hexagonal RbKNaSb (No. 187) by DSH+SOC => calculated bandgap energy 1.12 eV